DFT results

At the mBEEF level, Na3TeF [Pm-3m] (-0.8% biaxial strain in the (001) plane) shows a strain energy E_s of 0.805 meV atom⁻¹ and a mean biaxial stress (tension positive) of -0.734 GPa.
According to optB88-vdW, ordered PbSe0.5Te0.5 [R-3m] (-1.5% biaxial strain parallel to (0001)) has a strain energy E_s of 2.998 meV atom⁻¹ and a mean biaxial stress (tension positive) of -0.961 GPa.
According to r²SCAN, 2H-CuScO2 [P63/mmc] (-3% [1-100] uniaxial strain, lateral dimensions fixed) has a strain energy E_s of 8.324 meV atom⁻¹ and a uniaxial stress (tension positive) of -7.128 GPa.
According to MACE-MPA-0 (machine-learned potential), SrSc2O4 [Ama2] (+0.5% biaxial strain in the (010) plane) has a strain energy E_s of 0.245 meV atom⁻¹ and a mean biaxial stress (tension positive) of 0.447 GPa.
According to MACE-MPA-0 (machine-learned potential), n = 2 Ruddlesden–Popper Ti2Sr3O7 (-0.8% biaxial strain parallel to (001)) has a strain energy E_s of 1.454 meV atom⁻¹ and a mean biaxial stress (tension positive) of -2.237 GPa.
According to GGA-PBEsol, VNbO5 [Ama2] (+3.6% biaxial strain parallel to (001)) has a strain energy E_s of 8.726 meV atom⁻¹ and a mean biaxial stress (tension positive) of 2.016 GPa.
At the CHGNet 0.3.0 (machine-learned potential) level, SiC [Imm2] ((010) in-plane biaxial strain of +2.25%, no out-of-plane cell relaxation) shows a strain energy E_s of 16.50 meV atom⁻¹ and a mean biaxial stress (tension positive) of 10.04 GPa.
At the GGA-PBEsol level, CdZn2HgSSe3 [Cm] (-1.5% biaxial strain parallel to (001)) shows a strain energy E_s of 2.630 meV atom⁻¹ and a mean biaxial stress (tension positive) of -1.165 GPa.
According to LDA, CaAgZnSi2 [I-4m2] (+3% biaxial strain in the (001) plane) (remark: doubtful) has a strain energy E_s of 14.65 meV atom⁻¹.
At the Stillinger-Weber (force field) level, Zn3HgS2Se2 [Pm] (+3% [100] uniaxial strain, lateral dimensions fixed) shows a strain energy E_s of 8.232 meV atom⁻¹ and a uniaxial stress (tension positive) of 3.832 GPa.
According to GGA-PBEsol, ScBaSiF [P4/nmm] (+1.5% biaxial strain parallel to (100)) has a strain energy E_s of 2.823 meV atom⁻¹ and a mean biaxial stress (tension positive) of 1.220 GPa.
According to HISS, SnCu2S3 [Imm2] (+2% biaxial strain parallel to (001)) has a strain energy E_s of 4.151 meV atom⁻¹ and a mean biaxial stress (tension positive) of 1.638 GPa.
At the r²SCAN level, zinc-blende Si0.5Ge0.5 (+2.4% biaxial strain parallel to (110)) shows a strain energy E_s of 14.38 meV atom⁻¹ and a mean biaxial stress (tension positive) of 4.445 GPa.
At the r²SCAN level, InScSe2 [P63/mmc] (+2% biaxial strain parallel to (0001)) shows a strain energy E_s of 5.589 meV atom⁻¹ and a mean biaxial stress (tension positive) of 1.713 GPa.
According to Hartree-Fock+SOC, TaP [I41md] (-1.6% biaxial strain parallel to (001)) has a strain energy E_s of 14.58 meV atom⁻¹ and a mean biaxial stress (tension positive) of -9.686 GPa.
According to PET-OMat-S (machine-learned potential), hexagonal close-packed Lu ((11-20) in-plane biaxial strain of +3%, no out-of-plane cell relaxation) has a strain energy E_s of 15.44 meV atom⁻¹ and a mean biaxial stress (tension positive) of 2.727 GPa.